Calculations on O_i–Nb_Hf in baddeleyite-type hafnium oxide (charge -2, spin 1/2, about C1 symmetry, nucleus: Hf with 7 O at 2.03 to 2.33 Å, 3.41 Å from the atom with the most spin) with PBEsol on HSE06 geometries (remark: hardly checked against measurements for such a metal; the isotropic part lacks core polarization) yield a Hf-177 isotropic HFCC of 9.96 MHz and an axial part (A∥ − A_iso)/2 of the ¹⁷⁷Hf hyperfine tensor of 0.38 MHz.